Computed values

HSE06 at r2SCAN's lattice gives Mg on Si's site next to P on Si's site in 4H-SiC [P63mc] (4H polytype, charge +1, C1 symmetry) a d_min(P–C) at the defect of 1.742 angstrom.